formula & space group & system & theory & result \\
\hline
triclinic SrFe$_2$P$_4$O$_{14}$ & P$\bar{1}$ & (001)-layered antiferromagnetic order & PBEsol0 & calculated lowest direct band-gap energy E$_{dir}$ 4.589 eV; largest on-site spin moment 4.091 μB \\
orthorhombic GaAl$_2$Bi$_3$ & Imm2 & at the lattice parameters of GaAl$_2$Sb$_3$ & HSE06 & calculated lowest direct band-gap energy E$_{dir}$ 0.345 eV \\